Formula, Symmetry, Functional, Remark, Magnetic moment per atom [μB/atom]
TlPb2Bi, I-4m2, r²SCAN, -, 0.00
CsTbZnSe3, Cmcm, r2SCAN+rVV10, 4f moments left out, 0.00
NaClO2, C2/c, PBE, -, 0.00
Tl2GeTeO6, R3, r2SCAN+rVV10, -, 0.00
PbCd4HfO8, P2/m, r²SCAN, -, 0.00
YFe3Co2, P6/mmm, r²SCAN, -, 1.80
BeWN2, R3m, r²SCAN, -, 0.00
CaLuNiGe3, Cmmm, r²SCAN, -, 0.00
Se11Br2, C2, r2SCAN+rVV10, -, 0.00
Tl2BaO4, Fd-3m, r²SCAN, -, 0.00
Sr2LaTaO6, R-3, HSE06, -, 0.00
NaSiBO4, I-4, r²SCAN, -, 0.00
InN, -, r²SCAN, -, 0.00
Rb2PbBr6, Fm-3m, r2SCAN+rVV10, -, 0.00
Co2OCl2, I-4m2, r2SCAN+rVV10, -, 0.00
Cs3Fe3O4(SeO3)2, C2, PBE, -, 0.00